Simulation summary

formula, symmetry, method, remark, E_f [eV/atom], expt.
Hf₂TiSiGe, Cm, TM, doubtful: it includes the strain energy of another functional's geometry, -0.74, -
Hg2Zn3Se5, Imm2, SevenNet-0 (machine-learned potential), -, -0.50, -
HfSc₇As₄, I4̄2m, SevenNet-0 (machine-learned potential), -, -0.93, -
SiTe (silicon monotelluride), P3̄m1, HSE06, doubtful: it includes the strain energy of another functional's geometry, 0.05, -
Sc3Pd2Al3Si, P-62m, BLYP, doubtful: it includes the strain energy of another functional's geometry, -0.73, -
rocksalt lead polonide, -, PET-MAD-S 1.6 (machine-learned potential), -, -0.28, -
Y₂Au₂Sn, P4₂/mnm, PBEsol, -, -0.91, -
KLi₂Sb, Pmmn, PBEsol, -, -0.57, -
TiTaO₄, P2/c, HSE06, doubtful: it includes the strain energy of another functional's geometry, -3.04, -
Mn₂Co₃Si, Cmmm, HSE06, doubtful: it includes the strain energy of another functional's geometry, -0.20, -
CaInClBr₂, Cmcm, PBEsol, -, -1.68, -
NiPd₃Si₄, I4mm, r2SCAN, -, -0.41, -
La₄PdPt₃Si₄, C2, PBEsol, -, -1.11, -
AlCu, P2₁/m, LDA, doubtful: it includes the strain energy of another functional's geometry, -0.19, "AlCu (C2/m): formation enthalpy = -9.8 kcal/mol, or -0.212 eV/atom (298 K)"
Ti₃VCN₃, R3m, HSE06, doubtful: it includes the strain energy of another functional's geometry, -1.49, -
YPdGe₂, P2₁/m, r²SCAN+D3(BJ)-ATM, -, -0.79, -
Au₂Al, Cmc2₁, HSE06, doubtful: it includes the strain energy of another functional's geometry, -0.34, Au2Al (γ): formation enthalpy = -104.7 kJ/mol
PbSnO₃ (lead metastannate), R3̄, LDA, doubtful: it includes the strain energy of another functional's geometry, -1.63, -
K₄OBr₂, I4/mmm, rSCAN, doubtful: it includes the strain energy of another functional's geometry, -1.68, -
Hf₂NbCN₂, I4mm, MACE-MPA-0 (machine-learned potential), -, -1.34, -
TiRuO₄, P2₁/c, MACE-MPA-0 (machine-learned potential), -, -2.11, -
Sc₄Ni₆SiGe, P3̄m1, r2SCAN, -, -0.71, -
MgLaSn, I4/mmm, PBEsol, -, -0.64, -
ZrTa₅Ru₆, P2/m, HSE06, doubtful: it includes the strain energy of another functional's geometry, -0.55, -